Computed values

crystal & space group & method & E_form [eV per atom] \\
\hline
AgCu₂Ga & F4̄3m & PET-OMat-S (machine-learned potential) & 0.03 \\